trigonal Ge3SSe2 (space group P-3m1) by GGA-PBE -> shear modulus (Hill average) 44.91 GPa, Young's modulus (Hill average) 108.0 GPa, elastic constant C11 116.4 GPa, elastic constant C12 25.40 GPa, elastic constant C13 39.77 GPa, elastic constant C33 101.8 GPa